DFT results

ordered Zr₀.₂₅Ti₀.₇₅O₂ (P2/c); HSE06 hybrid DFT; clamped-ion dielectric permittivity ε(∞): 4.85; wavenumber of the lowest optical phonon at the Γ point: 111 cm⁻¹; highest phonon frequency at Γ with the non-analytical term correction: 869 cm⁻¹
SrCaSnSi2 (Pnma); r2SCAN meta-GGA; enthalpy of formation: -0.46 eV/atom
KTaSi₂O₇ (P4bm); at 0 K, r²SCAN; largest clamped electro-optic coefficient: 18.55 pm/V; clamped Pockels figure of merit n³r maximised over direction: 101.6 pm/V; highest ratio of constant-strain n³r to relative permittivity along the field: 10.20 pm/V
Zn(OH)₂·H₂O (P31c); r2SCAN meta-GGA (remark: without LO-TO splitting); maximum zone-center phonon frequency (no LO-TO splitting): 3708 cm⁻¹
Sr₃AgHClF₃ (Imm2); HSE06 hybrid DFT; valence-band Nv*K* at the HSE06 level: 3.2; hole mass mh along the lowest-mass direction with the HSE06 hybrid functional: 0.40 m₀; assured p-type complexity factor at the HSE06 level: 3.2; assured HSE06 hole DOS effective mass: 1.31 m₀
K₃In₃Ge₁₂Si₈ (Pm3̄n), temperature: 300; Boltzmann equation in PET-MAD, on a structure that the potential relaxed and DFT didn't; mean phonon thermal conductivity κph at 300 K from the Peierls-Boltzmann equation with a learned interatomic potential: 2.90 W/(m·K); κph at 300 K along the most thermally conductive direction, from the BTE using a machine learning potential (MLP): 2.90 W/(m·K); LTC in the most thermally resistive direction at 300 K from the phonon Boltzmann equation with MLIP force constants: 2.90 W/(m·K); ratio of κL along the most conductive direction to that along the least conductive at 300 K (Boltzmann transport, ML interatomic potential): 1.00; MLIP-BTE average κ_lat at 300 K with no isotope scattering: 2.95 W/(m·K); mean relative phonon linewidth at 300 K (BTE, machine-learning potential): 1.33 %
(101̄4) CsScTe₂ surface (R3̄m); r²SCAN+rVV10; IP: 4.22 eV
Sr3NiO4 (Pnma); r²SCAN+rVV10; enthalpy of formation: -2.49 eV/atom
W₂N₃ (P6₃/mmc); r2SCAN meta-GGA; hyperbolic bandwidth: 0.00 eV; CIE 1976 a,b chroma: 8; lightness index L*: 65; redness (a*): 2; b* color value (+ yellow, − blue): -7; smallest principal plasma frequency ħω_p: 2.10 eV
HgAsP (Pna2₁), temperature: 300; derived from AMSET without the carriers' screening of phonons (r²SCAN's bands fitted to HSE06's, with spin-orbit coupling), and from the phonons' Boltzmann equation (r²SCAN); ZT_max (p-type, T = 600 K, κph scaled from 300 K): 1.65
MoReOsB₆ (Ama2); r2SCAN meta-GGA; reflectivity at 58.4 nm (TDDFT): 44.8 %; reflectivity at 30.4 nm (TDDFT): 1 %; attenuation length at a wavelength of 58.4 nm from time-dependent DFT: 5.6 nm; attenuation length at a wavelength of 30.4 nm from time-dependent DFT: 22.2 nm
ordered GeTe₀.₇₅S₀.₂₅ (R3̄m), temperature: 600, bands: hse06, carriers: electrons, doping: 19; r²SCAN's bands fitted to HSE06's (with spin-orbit coupling); bandgap of the input band structure (HSE06 with SOC): 0.40 eV
Sc₄MgB₄ON₂ (R3m); r2SCAN meta-GGA; enthalpy of formation: -1.58 eV/atom
LiNi4O5 (I4/m); r2SCAN meta-GGA; shear elastic modulus: 97 GPa; elastic modulus: 248 GPa
NaLiMnTe₂ (P3m1); r²SCAN+rVV10; density: 4.24 g/cc; decomposition energy (negative if stable): -4 meV atom⁻¹; cohesive energy: 3.18 eV/atom
Sr2La2TaNbV2O12 (Pc); r²SCAN+U; largest atomic magnetic moment: 2.07 Bohr magnetons; spontaneous magnetization: 0.00 T; ferromagnetic stabilization energy relative to the lowest competing magnetic order: -31 meV per magnetic atom